Dissolved Ag in hexagonal Pd₂Si [P6̄2m] (rich limits set by the pure elements or spontaneous vacancies, ignoring other compounds) was studied in optB86b-vdW on r²SCAN geometries (remark: the same calculation in r2SCAN missed its lab check), where its equilibrium activation energy of diffusion by Pd vacancies, from its most stable site (Pd-rich) equals 3.94 eV and its equilibrium activation energy of diffusion by Pd vacancies, from its most stable site (Si-rich) equals 1.91 eV.